DFT results

Formula  System  Functional  Remark  Result
SiO2(101) (α-cristobalite, single SiOH: 4.9 nm⁻²)  O atom (in C10H18HfNO; bonded to C and Hf; accepting an H bond from O) of the adsorbed product of the step O-Hf(C5H5)(NMe2)2* + iPrOH → O-Hf(C5H5)(NMe2)(OiPr)* + HNMe2 (earlier: HfCp(NMe2)3 binds at O-H and loses NMe2 as HNMe2), coverage = 0.61/nm2  r2SCAN on r2SCAN+rVV10 geometries  the product may have lower forms  atoms-in-molecules (AIM) charge on O in the ground state -1.21 e; final-state partial charge on O from Bader analysis, including the charge of the core hole -0.71 e; number of electrons gained by the adsorbate on core-hole formation from Bader analysis, which overestimates the charge transfer 0.13
a-Al2O3 functionalized with OH at 7.2 groups/nm²  surface O atom (bonded to 3 Al; accepting an H bond from O; 2.9 Å below the adsorbate-free surface's top heavy atom) beside intact adsorbed thiophene, coverage = 0.90/nm2  r2SCAN on r2SCAN+rVV10 geometries  one small patch, and a learned potential made the glass; the surface is metastable, as it has a lower form; a bond of the surface opens  atoms-in-molecules (AIM) charge on O in the ground state -1.62 e; final-state partial charge on O from Bader analysis, including the charge of the core hole -0.94 e
bare m-HfO2(-111) surface  surface O atom (bonded to H and 2 Hf; 0.1 Å above the adsorbate-free surface's top heavy atom) beside reacted hexafluoroacetylacetone (enol) (split into C5HF6O2 (on Hf) and H (on O)), coverage = 0.76/nm2  r2SCAN on r2SCAN+rVV10 geometries  other products may be lower  atoms-in-molecules (AIM) charge on O in the ground state -1.30 e; final-state partial charge on O from Bader analysis, including the charge of the core hole -0.82 e